Simulation summary

With a collision-limit estimate on r2SCAN-D4//PBE0-D3(BJ), we obtain for the gas-phase reaction BiCl2(NEtMe) → BiCl2 + NEtMe (remark: not checked against measurements) an upper limit of log10 k∞ (k∞ in s⁻¹) at 200 °C of 1.0, an upper limit of log10 k∞ (k∞ in s⁻¹) at 300 °C of 4.2 and an upper limit of log10 k∞ (k∞ in s⁻¹) at 400 °C of 6.5.
With HSE06 ΔSCF on r2SCAN geometries, we obtain for H in an interstitial position in c-boron nitride (charge -1, atom: B with 1 H at 1.18 Å and 4 N at 1.57 to 1.98 Å, 1.2 Å from the defect) (remark: such values missed their lab check, which had only other elements) a B 1s XPS chemical shift relative to the defect-free host of -1.75 eV.
Calculations on gaseous AlBrI⁻ (singlet, anion of: bromoiodoaluminium) with ωB97X-D3(BJ) yield a zero point energy (ZPE) of 0.038 eV.
Calculations on Sb on Zn's site in wurtzite ZnO (P63mc) (charge +2, spin 1/2, about C3v symmetry, nucleus: Zn with 4 O at 1.96 to 2.05 Å, 5.16 Å from the atom with the most spin) with HSE06 (remark: this charge is never the stable one; the isotropic part lacks core polarization) yield a zinc-67 hyperfine interaction along the principal axis of weakest coupling of 2.00 MHz, a principal component of A(⁶⁷Zn) with the second-largest absolute value of 2.00 MHz and a ⁶⁷Zn A-tensor principal value (largest by magnitude) of 2.68 MHz.
Calculations on Ni₂In₃ (P3̄m1) with r2SCAN yield a lattice parameter a of 4.3838 Å and a c-axis lattice parameter of 5.289 Å. When it is measured, a = 4.39, c = 5.3 Å (δ', D5_13).
With LDA, we obtain for zb-GaN:Y with Y on 50% of cation sites (stress-free, one quasi-random Ga24Y24N48 cell) (remark: the same calculation in HSE06 missed its lab check) a calculated electronic band gap (counting any defect levels) of 1.75 eV.
With RPBE//rev-vdW-DF2, we obtain for an adlayer of Al(CH3) on Ru(0001) (1.02 nm² cell) (remark: not checked against measurements; at best metastable in rev-vdW-DF2; a forced packing, past saturation) an average formation energy per adsorbate at a coverage of 12.8 nm⁻², relative to bulk Al and gas-phase CH₄ and H₂ of 0.71 eV and an average formation energy per adsorbate at a coverage of 13.8 nm⁻², relative to bulk Al and gas-phase CH₄ and H₂ of 1.18 eV.
Calculations on H₃PO₄-facilitated water attack on cluster-modeled SiO₂ (Si(OSiH₃)₃-OSiH₃) with Si-O bond rupture in an aqueous medium (3 further explicit waters, etchant at 1 mol/L, direct path with no adduct) with LC-ωPBE-D3(BJ)/SMD//B3LYP-D4 (remark: this method missed its lab check) yield a relative Gibbs energy of the pre-reactive complex (25 °C, separated reactants as zero) of 27.4 kJ/mol, an activation free energy with respect to the isolated reactants at 25 °C (Si–O scission with new Si–O bond formation and 4 H transfers) of 87.7 kJ/mol and a G(product complex) − G(separated reactants) at 25 °C of 30.2 kJ/mol.
Calculations on orthorhombic ruthenium diboride (r2SCAN structure, axes a < c < b) with PBEsol + Boltzmann transport with a constant mean free path (remark: not checked against measurements) yield a relative resistivity change in a transverse magnetic field (orbital effect, averaged over three axes, B times mean free path of 100 T nm) of 0.58 %, a relative resistivity change in a transverse magnetic field (orbital effect, averaged over three axes, B times mean free path of 1000 T nm) of 25 %, a longitudinal orbital MR (three-axis average, field × mean free path = 100 T nm) of 0.16 % and a longitudinal orbital MR (three-axis average, field × mean free path = 1000 T nm) of 4.9 %.
With rev-vdW-DF2, we obtain for CH₃O on Ni-terminated delta-Ni₂Si(100), cell setting b < a < c (1.05 nm² cell) (remark: the surface itself rearranges; at best metastable in rev-vdW-DF2) a WF at 11.5 per nm² of 3.90 eV and a q_Bader per adsorbate (average, 11.5 nm⁻²) of -0.70 e.
Calculations on the removal of one surface atom as MoCl(g) on molybdenum (110) surface, bare before adsorption, with 10.7 × 10¹⁴ Cl atoms/cm² adsorbed (0.84 nm² cell) with RPBE//r2SCAN+rVV10 (remark: not checked against measurements; an upper bound) yield a lowest-energy removal cost among the sites examined, any ligands taken off the surface of 4.76 eV.
Calculations on a Ga atom (bonded to 5 O at 1.86 to 1.98 Å) in amorphous InGaZnO₄ cooled from the melt at 3 K/ps (defect-free, quenched sample 3) with LAK on r2SCAN geometries (remark: such values missed their lab check; a learned potential made the glass) yield a ⁷¹Ga quadrupole coupling C_Q (eQV_zz/h) of 18.0 MHz.